Calculated properties

When Nb6V (space group R-3, rhombohedral) is calculated with DFT (PBEsol), the V/N is 17 Å³ per atom.

When ReB3 (space group R-3m, rhombohedral) ((0001) in-plane biaxial strain of +3%) is calculated with r2SCAN meta-GGA, the DOS within ~0.2 eV of E_F is 0.350 states/eV per atom and the average in-plane stress (tensile positive) is 14.24 GPa.

When Hf2Au4Cd3 (space group P-3m1) is calculated with r2SCAN meta-GGA, the DOS within ~0.2 eV of E_F is 0.397 states/eV per atom.

We ran r2SCAN meta-GGA on Sc2InSe (space group R-3m, rhombohedral) (-1.5% strain applied along the [11-20] axis) and found that its DOS within ~0.2 eV of E_F is 0.521 states/eV per atom, its average electron speed at the Fermi level is 4.106 10⁵ m/s, its total energy per atom referenced to zero strain is 1.177 meV atom⁻¹ and its uniaxial stress (+ tensile, − compressive) is -1.127 GPa.